Simulation summary

| Compound | Case | Method | Remark | Standard deviation over atoms of the initial-state O 1s shift [eV] | Lowest initial-state O 1s binding-energy shift (relative to their mean) [eV] | Highest initial-state O 1s binding-energy shift (relative to their mean) [eV] |
|---|---|---|---|---|---|---|
| amorphous phase of In-Ga-Zn-O with 1:3:6 cation stoichiometry | 84 O atoms, defect-free, quenched sample 8 | r²SCAN | not checked against measurements; a learned potential made the glass | 0.39 | -0.87 | 1.15 |